Simulation summary

Crystal; Symmetry; Theory; Remark; Electronic thermal conductivity by Wiedemann Franz at 300 K [W/(m K)]; Bulk over shear modulus; Longitudinal sound speed [km/s]; Transverse sound speed [km/s]; Mean sound speed [km/s]; Debye temperature [K]; Minimum lattice thermal conductivity [W/(m K)]
hexagonal ZrNi2Sb; P6_3/mmc; DFT (r2SCAN); metallic, and in good metals electrons carry most of the heat; 13; 2.33; 5.36; 2.80; 3.13; 371; 0.97
rhombohedral B13C2; -; DFT (r2SCAN); metallic, and in good metals electrons carry most of the heat; 16; 1.40; 13.5; 8.19; 9.05; 1381; 4.4
orthorhombic Al2Sr; Imma; DFT (r2SCAN); metallic, and in good metals electrons carry most of the heat; 27; 1.28; 5.57; 3.45; 3.80; 386; 0.81
hexagonal AlNiTb; P-62m; DFT (r2SCAN); metallic, and in good metals electrons carry most of the heat; 16; 2.48; 4.47; 2.29; 2.57; 292; 0.73
tetragonal Pt3TaMg2; P4/mmm; DFT (r2SCAN); metallic, and in good metals electrons carry most of the heat; 72; 2.05; 4.31; 2.34; 2.61; 310; 0.80
hexagonal GaPt2Sc; P6_3/mmc; DFT (r2SCAN); metallic, and in good metals electrons carry most of the heat; 27; 3.54; 4.30; 1.95; 2.19; 254; 0.69
tetragonal PtPd2Hf; P4/mmm; DFT (r2SCAN); metallic, and in good metals electrons carry most of the heat; 70; 2.13; 4.76; 2.56; 2.86; 339; 0.87
cubic Ag3Pt; Pm-3m; DFT (r2SCAN); metallic, and in good metals electrons carry most of the heat; 280; 3.81; 3.78; 1.66; 1.88; 219; 0.61